DFT results

At the r2SCAN meta-GGA level, an O vacancy near the interface of amorphous SiO2 on β-Ga2O3(-201) (1.7 Å into the β-Ga2O3 from interface 1, total charge 0, reaction: the O vacancy + H2 → 2 H on its cations) (remark: one path at one site in one model; the start was held apart, and is no minimum; only H's modes are counted, with one too many at the saddle; not checked against measurements) shows a zero-point energy correction to the forward activation energy, with hydrogen of -0.016 eV, a change in forward barrier height due to zero-point energy, deuterated of -0.011 eV, a ZPE(transition state) − ZPE(final state) for hydrogen of -0.022 eV, a ΔZPE‡_rev (D) of -0.015 eV, a reaction-energy shift from zero-point motion for ¹H of 0.006 eV and a ZPE(final state) − ZPE(initial state), D isotope of 0.004 eV.
At the r2SCAN meta-GGA level, O-vacancy defect near the interface of an amorphous HfO₂ film on amorphous SiO₂ (1.3 Å into the amorphous HfO2 from interface 2, total charge +1, reaction: H in the O vacancy → the vacancy + H on a nearby anion) (remark: one path at one site in one model; only H's modes are counted; not checked against measurements) shows a zero-point energy correction to the forward activation energy, with hydrogen of -0.031 eV, a change in forward barrier height due to zero-point energy, deuterated of -0.022 eV, a ZPE(transition state) − ZPE(final state) for hydrogen of -0.122 eV, a ΔZPE‡_rev (D) of -0.087 eV, a reaction-energy shift from zero-point motion for ¹H of 0.092 eV and a ZPE(final state) − ZPE(initial state), D isotope of 0.065 eV.